Calculated properties

Within DFT-r2SCAN, monoclinic SnSi₂O₆(111) (C2/c) is found to have an ionization potential (IP) of 7.8 eV.
Within r2SCAN+rVV10, monoclinic La₆RuBi₃Se₂ (C2/m) is found to have an atomic volume of 32 A^3/atom.
triclinic SmAg₇Mn₇InF₄₈ (P1) was studied in r2SCAN+U (remark: 4f moments left out), where its energy change from FM to the most stable non-FM ordering equals -11.5 meV per magnetic atom.
Dy2O2(O2) (C2/m) was studied in DFT-r2SCAN (remark: 4f moments left out), where its net spin moment equals 0.0 μB per atom.
tetragonal Nb₄BS₄(310) (I4/mcm) was studied in DFT-r2SCAN, where its work function Φ equals 5.7 eV.
PbTi2O6 (Pbcn) was studied in DFT-HSE06, where its calculated lowest direct bandgap equals 3.44 eV and its calculated fundamental gap including spin–orbit effects equals 3.37 eV.
Within r2SCAN+U, rhombohedral MgNiTi₃O₈ (R3̄m) is found to have a largest atomic magnetic moment of 1.71 Bohr magnetons, a saturation magnetisation μ_0M_s of 0.00 T and an energy change from FM to the most stable non-FM ordering of -4 meV per magnetic atom.
Within r2SCAN+rVV10, Th2CAs (R-3m) is found to have an energy relative to the most stable decomposition products of 5 meV per atom and an electronic density of states at the Fermi level N(EF) of 0.45 per eV per atom.
rhombohedral LaZn₃AlTi₃O₁₂ (R3̄) was studied in DFT-HSE06, where its calculated lowest direct bandgap equals 3.77 eV.
Within DFT-r2SCAN, orthorhombic Ti₂GaGe₂Sb(010) (Cmcm) (slab: large) is found to have an Ead of F using r²SCAN of -0.37 eV.
CdAs2 (I4122) was studied in r2SCAN+rVV10, where its shear elastic modulus equals 22 GPa and its Young's modulus equals 57 GPa.
hexagonal BePo (P6₃mc) was studied in r2SCAN+rVV10, where its calculated density equals 7.25 g/cm3, its energy relative to the most stable decomposition products equals 6 meV per atom and its atomisation energy per atom equals 3.28 eV per atom. In experiments on BePo (sphalerite, F-43m), the density is 7.3 g/cm³.
tetragonal CoGeTeO₆ (P4₂nm) (gap: HSE06, wavelength: 589, thickness: 500) was studied in an independent-particle absorption spectrum (r2SCAN+U, shifted to HSE06's gap), where its calculated absorption onset offset E_onset − Eg equals 1.07 eV, its real refractive index (589 nm) equals 2.14 and its Δn(589 nm) equals 0.091.
Li4TlBiO6 (C2) was studied in G0W0 with spin-orbit coupling, where its calculated band-gap energy equals 2.4 eV.
Within DFT-PBEsol, tetragonal ScTiTaOs₄Al(001) (P4/mmm) is found to have a surface energy γ of 3.3 J/m².
Within DFT-r2SCAN, trigonal RhCu₃H (P3m1) is found to have a heat of formation of 0.0 eV per atom.